Computed values

According to harmonic transition-state theory on r2SCAN+rVV10//rev-vdW-DF2, the surface reaction Al(N(CH3)2)(Cp)(ads) → Al(Cp)(ads) + N(CH3)2(ads) on CoAl(110) with Al/Co termination (remark: the same calculation in rev-vdW-DF2 missed its lab check on barriers; an adsorbate's ring lies on the surface, and has nearly left its metal; the slab's lower magnetic state isn't used) has a log10 of the forward rate constant in s⁻¹ (200 °C) of -2.0, a log10 of the forward rate constant in s⁻¹ (300 °C) of 0.8 and a log10 of the forward rate constant in s⁻¹ (400 °C) of 2.7. At the GGA-PBEsol level, RuSi (Pm-3m, cubic) (in uniaxial strain normal to (111), lateral lattice held) (remark: not checked against measurements; in r2SCAN an instability sets in before the peak) shows an ideal strength in uniaxial strain (first peak of the true stress) of 35.9 GPa and an engineering tensile strain at the peak stress of 48 %. At the r2SCAN on HSE06 geometries level, the Y–Y complex (Y_Hf–Y_Hf) in zircon-type HfO4Si (charge 0, spin 1, about C2h symmetry, nucleus: O with 1 Si at 1.68 Å and 2 Y at 2.35 to 2.45 Å, with the most spin, mean of 2 alike) shows a quadrupole coupling eQVzz/h of ¹⁷O of -9.64 MHz and a net spin on the atom (in its Voronoi cell) of 0.595 electrons. According to HSE, the Al–Sn complex (Al_Hf–Sn_Hf) in monoclinic HfO2 (P21/c, monoclinic) (in its lowest form at each charge) (remark: not checked against measurements) has a change in formation energy at a hydrostatic volume change of -1.5% (charge -1, Fermi level at the valence band top) of -64 meV, a change in formation energy at a hydrostatic volume change of +1.5% (charge -1, Fermi level at the valence band top) of 78 meV, a change in formation energy at -2% biaxial strain in the (001) plane (charge -1, Fermi level at the valence band top) of -401 meV, a change in formation energy at +2% biaxial strain in the (001) plane (charge -1, Fermi level at the valence band top) of 325 meV, a change in formation energy at -1% strain under uniaxial stress along [100] (charge -1, Fermi level at the valence band top) of 8 meV and a change in formation energy at +1% strain under uniaxial stress along [100] (charge -1, Fermi level at the valence band top) of -2 meV. According to rev-vdW-DF2, the surface reaction SiH2I2_ad → SiHI2_ad + H_ad on Si-terminated WSi2(112) (tetragonal phase) in the presence of 5.6 coadsorbed I per nm² (1.24 nm² cell) (remark: this method missed its lab check on clean surfaces' barriers; the surface itself rearranges; the layer rearranges into a higher form than its reference, and a lower one may exist; the layer has a lower arrangement that the search missed; the barrier may be too high, as the path starts above the reactants' lowest state; may include a further rebuilding of the surface; a lower path, on which other bonds change too, may exist) has a reverse activation barrier from the separately adsorbed products of 2.02 eV. At the rev-vdW-DF2 level, the band of the O-H stretch of OH bonded to Al (2 modes per cell) at the reacting site before the step Al-O-H* + HfCl4 → Al-O-HfCl3* + HCl (earlier: AlMe3 monomer binds at O-H and loses Me as CH4, then H2O replaces the grafted group's Me with OH, releasing CH4 (twice)) on low-cristobalite SiO2(101) (single-silanol coverage: 4.9 nm⁻²) (1.6 nm² cell) shows a mean length of the stretching bonds of 0.967 Å. According to ωB97M-V/SMD//B3LYP-D4, aqueous acid attack by H3O⁺ on cluster-modeled SiCN (SiF3-N(CH3)2) with hydrolytic Si-N bond rupture (3 further explicit waters, etchant at 1 mol/L, an alternative to the lowest path found, associative path) (remark: this method missed its lab check; ωB97M-V's Si-N barriers are far below those from measured etch rates) has a Gibbs energy barrier at 25 °C (largest rise from the reactants or any minimum reached first) of 60.9 kJ/mol. At the HISS level, interstitial H near the interface of SiO2 on the polar faces of 4H-SiC (model 3) (2.0 Å into the amorphous SiO2 from interface 2, the C face, (000-1), of 4H-SiC against SiO2, bonded to 1 C at charge +1, bonded to 1 C at charge -1, Fermi level at the VBM of 4H-SiC, against H2 molecules) (remark: one site in one model; includes a wider rearrangement of the stack; its depth differs with its charge; not checked against measurements) shows a formation energy (charge -1) of 1.70 eV. According to rev-vdW-DF2, O occupying an interstitial site under the (131) surface of TiSi2 in the C54 structure with mixed Si/Ti termination (axes a < b < c, 1.4 O atoms/nm², most stable site 2.15 to 4.3 Å deep) has a height of O above the clean surface's top atoms of -2.68 Å, a distance from O to the nearest Si of 1.79 Å, a distance from O to the nearest Ti of 1.94 Å and a Bader charge of O of -1.61 e. According to rev-vdW-DF2 with HSE06 band edges, an interstitial N atom in Al8As7Sb (F-43m, cubic) (an ordered alloy, with the pure elements as reservoirs) (remark: a lower state may be missing; not checked against measurements) has a formation energy with Fermi level in mid gap of 1.25 eV and a most stable charge with Fermi level in mid gap of 0.00 e. According to HSE, a Rh atom occupying a Ga lattice site in GaP (net spin 2 μB at charge 0 and 3 μB at charge -1, in a metastable form at charge 0) (remark: such values missed their lab check) has an emission width at 0 K (electron capture at charge 0) of 0.16 eV and an emission width at 0 K (hole capture at charge -1) of 0.15 eV. At the GGA-PBEsol level, antipolar o-ZrO2 (Pbca) (clamped to the polar phase's (101) plane at 0% biaxial strain, in its own lowest orientation) (remark: not checked against measurements) shows a shortest edge of the pseudocubic cell of 5.051 Å, a middle edge of the pseudocubic cell of 5.068 Å and a longest edge of the pseudocubic cell of 5.242 Å. According to HISS, a V_O–N complex near the interface of SiO2 with Si(001), model 3 (0.4 Å into the amorphous SiO2 from interface 1) (remark: one site in one model; one charge is only metastable; the defect moves or rebonds away from this site; its rebonding leaves an atom further out short of a bond; the same calculation in HSE06 missed its lab check) has a transition level above valence band of Si (0/-1) of 1.75 eV. According to r2SCAN+rVV10, a Cl atom (bonded to Si) of intact adsorbed Si2Cl6 on bare, distorted (100) surface of cubic TaN (coverage 0.65 per nm²) (remark: the thin slab distorts; the surface is metastable, as it has a lower form; partly dissociated, with a bond stretched by over 18%) has a bond length Cl-Si of 2.07 Å and a height above the adsorbate-free surface's top heavy atom of 4.2 Å. At the r2SCAN+rVV10 level, one Ar atom in GeSe glass (remark: not checked against measurements; a learned potential made the glass) shows a solution energy at the lowest site (from the free gas, negative if bound, median over 5 cells) of 0.17 eV and a solution energy at the lowest site with zero-point energy (from the free gas, negative if bound, median over 5 cells) of 0.19 eV. At the RPBE on r2SCAN+rVV10 geometries level, a shorted Hf0.5Zr0.5O2-based FeCAP (Pca21 phase, (111) orientation) with Pt(111) electrodes (6 cation planes thick, ordered alloy, fcc Pt strained to fit the film, abrupt single-domain model, polarization counted from cubic fluorite, with 1/2 O added and 1/2 H added for each outermost cation at its top interface, polarized toward the top interface) (remark: not checked against measurements; an electrode reconstructed; an electrode reconstructed in the reference capacitor; includes any change in the interface's reconstruction) shows an energy change from the stoichiometric interface (relative to O2 and H2 at 0 K, uncorrected) of -1.65 eV per OH added. At the r2SCAN+rVV10 level, a surface Cu atom (bonded to H and 9 Cu, and to Si of the adsorbate; 0.1 Å above the adsorbate-free surface's top heavy atom) beside reacted SiH2Br2 (split into BrH2Si (on Cu) and Br (on Cu)) on clean Cu(111) surface (coverage 1.14 per nm²) (remark: other products may be lower) shows a bond length Cu-H of 1.79 Å, a shortest bond length Cu-Cu of 2.47 Å, a longest bond length Cu-Cu of 2.61 Å and a bond length Cu-Si (to the adsorbate) of 2.36 Å. At the optB88-vdW//rev-vdW-DF2 level, the dissociation of adsorbed BH3 to adsorbed BH2 and H on Rh(111) with 1.9 preadsorbed acetylacetonate ligands per nm² (1.57 nm² cell, acac: acetylacetonate) (remark: not checked against measurements) shows a reaction energy (each species adsorbed separately) of -0.06 eV. According to r2SCAN+rVV10, tetragonal (P42/nmc) Hf0.5Zr0.5O2 with Y on 12.5% of the cation sites and F on 6.25% of the anion sites (stress-free, one quasi-random Hf14Zr14Y4O60F4 cell) (remark: the tetragonal cell is distorted, and is tetragonal only on average) has a mean Bader charge of Y of 2.26 e, a mean Bader charge of Hf of 2.73 e, a mean Bader charge of Zr of 2.70 e, a mean Bader charge of O of -1.37 e and a mean Bader charge of F of -0.81 e. According to PBEsol on HSE06 geometries, Re on Al's site in alpha-Al2O3 (R-3c) (charge +1, spin 3/2, about C3 symmetry, nucleus: Al with 6 O at 1.85 to 1.97 Å, 3.3 Å from the atom with the most spin, mean of 3 alike) has a quadrupole coupling eQVzz/h of ²⁷Al of 1.68 MHz and a net spin on the atom (in its Voronoi cell) of 0.007 electrons. According to rev-vdW-DF2, gaseous Cr(C12H18)(CO)3 (C12H18 has SMILES Cc1c(C)c(C)c(C)c(C)c1C) (from the crystal with space group Pbca, 8 formula units per primitive cell) has a dipole moment of 7.08 D, a lowest harmonic wavenumber of 30 cm-1 and a mean Cr-C bond length of 2.090 Å. At the PBEsol on HSE06 geometries level, the C–H complex (C_N–H_i) in BN (F-43m, cubic) (charge -1, spin 1/2, about Cs symmetry, nucleus: N with 4 B at 1.55 to 1.56 Å, 3.61 Å from the atom with the most spin, mean of 2 alike) (remark: this charge is never the stable one) shows an isotropic ¹⁴N hyperfine coupling a of 18.0 MHz, an axial ¹⁴N hyperfine coupling b (A∥ = a + 2b) of 0.34 MHz, a quadrupole coupling eQVzz/h of ¹⁴N of -0.22 MHz and a net spin on the atom (in its Voronoi cell) of 0.011 electrons. According to r2SCAN+rVV10, polar orthorhombic (Pca21) ZrO2 with Zn on 3.12% of the cation sites and W on 3.12% of the cation sites (stress-free, one quasi-random Zr30ZnWO64 cell, uniform polarization reversal with the polar and spacer layers swapping roles) (remark: not checked against measurements) has an energy of the reversed state relative to the start, with the dopants left in place of -1.3 meV per formula unit and a spontaneous polarization (half the charge switched along c) of 52.5 μC/cm². At the ωB97M-V/SMD//B3LYP-D4 level, the first transition state in the aqueous cleavage of the Si-O bond of Si(OSiH3)2F-OSiH3 (a cluster model of SiO2) by NH2OH (by its O) (3 further explicit waters, etchant at 1 mol/L, associative path; at this point: Si-O forms) shows a Si-O Wiberg bond order (bond to the leaving group) of 0.72, an intrinsic atomic orbital charge on the central Si of 1.95 e, an intrinsic atomic orbital charge on the leaving O of -1.01 e and a Si-O Wiberg bond order (forming bond) of 0.17. According to rev-vdW-DF2//r2SCAN+rVV10, the etch step (*Ge)2(*GeH)Ge(OH) + HF(g) → (*Ge)2(*GeH)GeF + H2O(g) (HF replacing OH) on Ge(100)-(2×1), with one OH and one H on each dimer, and every OH on the same side of the row (at the Ge that starts bonded to O at 1.80, Ge at 2.44, Ge at 2.45 and Ge at 2.52 Å, whose 1.80 Å bond breaks, 1.28 nm² cell) (remark: r2SCAN+rVV10 missed its lab check on barriers) has an activation barrier (from the adsorbed state) of 0.49 eV, a transition-state energy (relative to the separated reactants) of -0.31 eV, a reverse barrier (from the adsorbed products) of 0.50 eV and an overall barrier (largest rise from any state to a later one, desorption included) of 0.52 eV. According to HSE, the Ca–vacancy complex (Ca_La–V_O) in rhombohedral perovskite AlLaO3 (in its lowest form at each charge) (remark: rough, as the host's stress is far from linear; not checked against measurements) has a relaxation volume (charge 0) of -2.9 Å³. According to rev-vdW-DF2, splitting of (CH3)2NNH2* into N(CH3)2* and NH2* on the (110) face of molybdenum with preadsorbed iodine at 5.3 × 10¹⁴ cm⁻² (1.12 nm² cell) (remark: this method missed its lab check on clean surfaces' barriers; the barrier may be too high, as the path starts above the reactants' lowest state; the layer rearranges into a higher form than its reference, and a lower one may exist) has an activation barrier from the adsorbed reactant of 0.77 eV and an energy of the transition state less that on the clean surface, both relative to the gas of 1.25 eV. At the LAK on r2SCAN geometries level, MgZnO2, Pmc2₁ phase, with 12.5% of Mg replaced by Mo (2.6 × 10^21 cm^-3) (ordered alloy, periodic array of neutral dopants, at the undoped r2SCAN lattice, site symmetry 1, no spin-orbit coupling) (remark: not checked against measurements; the host is distorted throughout the cell; another form is close in energy, and other methods may prefer it) shows a mean energy of the minority-spin Mo d level in the conduction band (above the valence band edge) of 4.88 eV, a bottom of the minority-spin Mo d level in the conduction band (above the valence band edge) of 3.85 eV, a top of the minority-spin Mo d level in the conduction band (above the valence band edge) of 6.48 eV, a filling of the minority-spin Mo d level in the conduction band of 0.0 % and a share on Mo of the minority-spin Mo d level in the conduction band of 61 %. According to r2SCAN+rVV10 with PBEsol's Born charges and ε∞, a BaTiO3–BaZrO3 perovskite superlattice with (001) orientation (1 and 1 cation planes in turn, stress-free, space group Amm2, pseudocubic axes a ≤ b, single domain at 0 K and fixed strain) (remark: this method missed its lab check; the cell is polar, so this may be a frozen ferroelectric's response) has a lowest principal static permittivity of 27.1, a middle principal static permittivity of 33.2 and a highest principal static permittivity of 54.1. According to LDA, perovskite-structured KTaO3 ((111) film at 0% biaxial strain, space group Pm-3m, pseudocubic axes a ≤ b ≤ c, single domain at 0 K and fixed strain) (remark: the same calculation in r2SCAN+rVV10 missed its lab check; the soft mode is very sensitive to the pseudopotentials) has a mean static permittivity of 159, a static permittivity normal to the film of 157, a static permittivity along a of 159, a static permittivity along b of 159 and a static permittivity along c of 159. According to ωB97X-D3(BJ), the homogeneous gas-phase protolytic reaction between Ta(CH3)3Cl2 and HBr producing Ta(CH3)2BrCl2 and CH4 has a Ta-Br distance (new bond in the first product) of 2.43 Å, a Ta-Br Mayer bond order (new bond in the first product) of 1.14, a Hirshfeld charge on the Ta in the first product of 0.62 e, a H-C distance (new bond in the second product) of 1.10 Å and a H-C Mayer bond order (new bond in the second product) of 1.00. At the PBEsol on rescaled r2SCAN geometries level, an extra Br atom in amorphous Ta36Si14N50 (in one cell, at the most stable site, with nearby atoms Ta 2.63, Si 2.69, N 2.70, N 2.72, N 2.80, N 2.81, Ta 2.84, Ta 2.87, N 2.88, N 2.93, Ta 3.09 Å away, without zero-point energy) (remark: not checked against measurements; the glass itself settled at a site, which makes this unsure; a learned potential made the glass) shows a solution energy at the most stable site (per atom, from Br2 gas) of 0.64 eV.